Q: What does r2SCAN+rVV10 give for an F atom (bonded to 3 La of the surface) of reacted SF6 (split into F4S (on La) and 2 × F (on La)) on clean hexagonal La2O3(0001) (θ = 0.83 nm⁻²) (remark: other products may be lower)?
A: The shortest bond length F-La (to the surface) is 2.40 Å, the longest bond length F-La (to the surface) is 2.96 Å and the height above the adsorbate-free surface's top heavy atom is 0.7 Å.